Within r2SCAN ΔSCF on r2SCAN+rVV10 geometries, a C atom (in a molecule with no bond to the surface; bonded to O and 2 C; one of 2 alike) of intact adsorbed hexafluoroacetylacetone (enol) on amorphous SiO2 with 4.1 OH per nm² (coverage 0.69 per nm²) (remark: not checked against measurements; one small patch, and a learned potential made the glass; the surface is metastable, as it has a lower form) is found to have a core-level C 1s binding-energy shift (relative to C bonded to O and 2 C in gaseous Hhfac, 1.31, 1.36 and 1.52 Å from its heavy neighbours) of -0.60 eV, an initial-state part of the C 1s shift (relative to C bonded to O and 2 C in gaseous Hhfac, 1.31, 1.36 and 1.52 Å from its heavy neighbours) of 0.13 eV and a final-state (screening) part of the C 1s shift (relative to C bonded to O and 2 C in gaseous Hhfac, 1.31, 1.36 and 1.52 Å from its heavy neighbours) of -0.73 eV. Within r2SCAN ΔSCF on r2SCAN+rVV10 geometries, a C atom (bonded to 2 O and C, and to O of the surface) of intact adsorbed acetic acid on bare monoclinic ZrO2(-111) (coverage 0.75 per nm²) (remark: not checked against measurements; at best metastable, as a reacted form is lower) is found to have a core-level C 1s binding-energy shift (relative to C bonded to 2 O and C in gaseous AcOH) of -0.81 eV, an initial-state part of the C 1s shift (relative to C bonded to 2 O and C in gaseous AcOH) of 1.33 eV and a final-state (screening) part of the C 1s shift (relative to C bonded to 2 O and C in gaseous AcOH) of -2.14 eV. Within r2SCAN ΔSCF on r2SCAN+rVV10 geometries, a C atom (bonded to 3 H and C) of intact adsorbed EtSH on pristine cobalt (0001) substrate (coverage 1.19 per nm²) (remark: not checked against measurements; at best metastable, as a reacted form is lower; the hole is probably overscreened in this small cell) is found to have a core-level C 1s binding-energy shift (relative to C bonded to 3 H and C in gaseous EtSH, after adding the adsorbate-free surface's work function) of -0.51 eV and a final-state (screening) part of the C 1s shift (relative to C bonded to 3 H and C in gaseous EtSH, after adding the adsorbate-free surface's work function) of -1.88 eV. A C atom (bonded to 1 C at 1.69 Å and 4 Si at 1.78 to 1.88 Å; 1.7 Å from the defect's centre; 1.7 Å into the 4H-SiC from the interface at the Si face (0001) of 4H-SiC) at a C dangling bond (backed by three Si, a C adatom over a second-layer C) (charge +1; at the interface at the Si face (0001) of 4H-SiC) in a stack of 4H-SiC/SiO2 heterostructure formed on the polar faces (model no. 2) was studied in HSE06 ΔSCF (remark: atoms' shifts narrowly missed their lab check; one small model of the interface), where its core-level C 1s binding-energy shift (relative to the mean line inside the 4H-SiC without the defect) equals 0.83 eV.